DFT results

Task: estimate the r2SCAN+rVV10 result for InTiPSe5 in C2/m.
Answer: closest P–Se contact distance 2.13 angstrom, closest Ti–Se contact distance 2.44 angstrom and closest In–Se contact distance 3.11 angstrom